Computed values

Compound; System; Functional; Remark; Result
two-atom system of uncharged W and Tl in free space; most stable electronic state found within the spin-unrestricted approach; scalar-relativistic Hartree-Fock; unlike r2SCAN's; "net number of unpaired electrons at 2.2 Å 7; net number of unpaired electrons at 2.4 Å 7; net number of unpaired electrons at 2.6 Å 7"
two-atom system of uncharged Fe and Ni in free space; most stable electronic state found within the spin-unrestricted approach; scalar-relativistic PBE0; unlike r2SCAN's; net number of unpaired electrons at 2 Å 6
an isolated pair of neutral Ar and Pd atoms; lowest electronic state found, spin-unrestricted; scalar-relativistic r²SCAN; -; "net number of unpaired electrons at 1.2 Å 0.00; net number of unpaired electrons at 1.3 Å 0.00; net number of unpaired electrons at 1.4 Å 0.00; net number of unpaired electrons at 1.5 Å 0.00; net number of unpaired electrons at 1.6 Å 0.00; net number of unpaired electrons at 1.8 Å 0.00"
an isolated pair of neutral Br and Y atoms; lowest electronic state found, spin-unrestricted; scalar-relativistic r²SCAN; -; "net number of unpaired electrons at 0.3 Å 2; net number of unpaired electrons at 0.35 Å 2; net number of unpaired electrons at 0.4 Å 2; net number of unpaired electrons at 0.45 Å 2; net number of unpaired electrons at 0.5 Å 0.00; net number of unpaired electrons at 0.6 Å 0.00"
two-atom system of uncharged Ag and Cs in free space; most stable electronic state found within the spin-unrestricted approach; scalar-relativistic r²SCAN; -; "net number of unpaired electrons at 0.35 Å 0.00; net number of unpaired electrons at 0.4 Å 0.00; net number of unpaired electrons at 0.45 Å 0.00; net number of unpaired electrons at 0.5 Å 0.00; net number of unpaired electrons at 0.7 Å 4; net number of unpaired electrons at 0.8 Å 2"
an isolated pair of neutral Hf and Ta atoms; lowest electronic state found, spin-unrestricted; scalar-relativistic r²SCAN; -; "net number of unpaired electrons at 0.4 Å 1; net number of unpaired electrons at 0.45 Å 5; net number of unpaired electrons at 0.5 Å 1; net number of unpaired electrons at 0.6 Å 1; net number of unpaired electrons at 0.7 Å 1; net number of unpaired electrons at 0.8 Å 1"
two-atom system of uncharged H and Al in free space; most stable electronic state found within the spin-unrestricted approach; scalar-relativistic r²SCAN; -; "net number of unpaired electrons at 0.6 Å 0.00; net number of unpaired electrons at 0.7 Å 0.00; net number of unpaired electrons at 0.8 Å 0.00; net number of unpaired electrons at 0.9 Å 0.00; net number of unpaired electrons at 1 Å 0.00; net number of unpaired electrons at 1.1 Å 0.00"
two-atom system of uncharged Ca and Kr in free space; most stable electronic state found within the spin-unrestricted approach; scalar-relativistic CCSD(T); "less sure, as one determinant describes the pair poorly; unlike r2SCAN's"; net number of unpaired electrons at 1.1 Å 2
two-atom system of uncharged Se and Hg in free space; most stable electronic state found within the spin-unrestricted approach; scalar-relativistic CCSD(T); unlike r2SCAN's; "net number of unpaired electrons at 0.6 Å 2; net number of unpaired electrons at 2.4 Å 0.00"
two-atom system of uncharged As and Pt in free space; most stable electronic state found within the spin-unrestricted approach; scalar-relativistic Hartree-Fock; unlike r2SCAN's; "net number of unpaired electrons at 1.2 Å 3; net number of unpaired electrons at 1.3 Å 3"
two-atom system of uncharged Li and Os in free space; most stable electronic state found within the spin-unrestricted approach; scalar-relativistic r²SCAN; -; "net number of unpaired electrons at 0.9 Å 1; net number of unpaired electrons at 1 Å 1; net number of unpaired electrons at 1.1 Å 1; net number of unpaired electrons at 1.2 Å 1; net number of unpaired electrons at 1.3 Å 3; net number of unpaired electrons at 1.4 Å 3"
two-atom system of uncharged P and Nb in free space; most stable electronic state found within the spin-unrestricted approach; scalar-relativistic MP2; unlike r2SCAN's; "net number of unpaired electrons at 0.25 Å 0.00; net number of unpaired electrons at 0.3 Å 0.00; net number of unpaired electrons at 0.35 Å 0.00; net number of unpaired electrons at 0.4 Å 0.00; net number of unpaired electrons at 1 Å 0.00; net number of unpaired electrons at 1.3 Å 2"
an isolated pair of neutral Kr and Tc atoms; lowest electronic state found, spin-unrestricted; scalar-relativistic Hartree-Fock; unlike r2SCAN's; "net number of unpaired electrons at 1 Å 1; net number of unpaired electrons at 1.2 Å 3; net number of unpaired electrons at 1.8 Å 5; net number of unpaired electrons at 2 Å 5"
two-atom system of uncharged Y and Re in free space; most stable electronic state found within the spin-unrestricted approach; scalar-relativistic MP2; unlike r2SCAN's; "net number of unpaired electrons at 1.8 Å 0.00; net number of unpaired electrons at 2.2 Å 0.00"
two-atom system of uncharged Na and Tc in free space; most stable electronic state found within the spin-unrestricted approach; scalar-relativistic PBE0; unlike r2SCAN's; net number of unpaired electrons at 0.2 Å 2
two-atom system of uncharged Al and Au in free space; most stable electronic state found within the spin-unrestricted approach; scalar-relativistic LDA; unlike r2SCAN's; "net number of unpaired electrons at 0.6 Å 0.00; net number of unpaired electrons at 1.2 Å 0.00"
two-atom system of uncharged Kr and Hg in free space; most stable electronic state found within the spin-unrestricted approach; scalar-relativistic CCSD(T); unlike r2SCAN's; "net number of unpaired electrons at 0.6 Å 0.00; net number of unpaired electrons at 0.7 Å 0.00"
two-atom system of uncharged Ga and Sr in free space; most stable electronic state found within the spin-unrestricted approach; scalar-relativistic CCSD(T); unlike r2SCAN's; net number of unpaired electrons at 0.8 Å 1
two-atom system of uncharged Na and V in free space; most stable electronic state found within the spin-unrestricted approach; scalar-relativistic Hartree-Fock; unlike r2SCAN's; net number of unpaired electrons at 0.9 Å 4
an isolated pair of neutral P and Tc atoms; lowest electronic state found, spin-unrestricted; scalar-relativistic ωB97M-V; unlike r2SCAN's; "net number of unpaired electrons at 0.35 Å 2; net number of unpaired electrons at 1.3 Å 0.00; net number of unpaired electrons at 2 Å 2"
an isolated pair of neutral Li and Cs atoms; lowest electronic state found, spin-unrestricted; scalar-relativistic r²SCAN; -; "net number of unpaired electrons at 1.4 Å 2; net number of unpaired electrons at 1.5 Å 2; net number of unpaired electrons at 1.6 Å 2; net number of unpaired electrons at 1.8 Å 2; net number of unpaired electrons at 2 Å 2; net number of unpaired electrons at 2.2 Å 0.00"
an isolated pair of neutral B and V atoms; lowest electronic state found, spin-unrestricted; scalar-relativistic PBE0; unlike r2SCAN's; "net number of unpaired electrons at 0.125 Å 2; net number of unpaired electrons at 0.15 Å 2; net number of unpaired electrons at 0.2 Å 2; net number of unpaired electrons at 0.25 Å 2; net number of unpaired electrons at 0.3 Å 2; net number of unpaired electrons at 0.35 Å 2"
two-atom system of uncharged Zn and Tc in free space; most stable electronic state found within the spin-unrestricted approach; scalar-relativistic r²SCAN; -; "net number of unpaired electrons at 2.2 Å 5; net number of unpaired electrons at 2.4 Å 5"
two-atom system of uncharged H and Cl in free space; most stable electronic state found within the spin-unrestricted approach; scalar-relativistic r²SCAN; -; "net number of unpaired electrons at 0.6 Å 0.00; net number of unpaired electrons at 0.7 Å 0.00; net number of unpaired electrons at 0.8 Å 0.00; net number of unpaired electrons at 0.9 Å 0.00; net number of unpaired electrons at 1 Å 0.00; net number of unpaired electrons at 1.1 Å 0.00"